At the r2SCAN+rVV10 level, a free-standing (001) film of 8 cation layers cut from polar orthorhombic (Pca21) Hf0.5Zr0.5O2 (polar axis c, Hf and Zr in alternate planes, with 1 × (F⁻ added on the positive face and O replaced by F on the negative face) per 26 Å² cell) (remark: not checked against measurements) shows an average M–F_2c bond length on the negative polar face of 2.14 Å, a mean net atomic charge from Bader analysis for fluorine bonded to 2 cations on the face at the negative end of the polarisation of -0.77 e, an average M–O_2c bond length on the negative polar face of 1.98 Å, a mean net atomic charge from Bader analysis for oxygen bonded to 2 cations on the face at the negative end of the polarisation of -1.20 e, an average M–O_3c bond length on the negative polar face of 2.17 Å and a mean net atomic charge from Bader analysis for oxygen bonded to 3 cations on the face at the negative end of the polarisation of -1.35 e.